{"compound": "NbCu", "space_group": "P4/mmm, #123", "method": "r2SCAN", "formation energy [eV/atom]": 0.09}
{"compound": "AuAlS2", "space_group": "C2/c, #15", "system": "-0.75% biaxial strain in the (001) plane", "method": "r2SCAN", "lowest optical phonon at the zone centre (negative if imaginary) [cm⁻¹]": 55.50, "mean electronic relative permittivity": 7.697, "long-wavelength refractive index (mean over directions)": 2.774}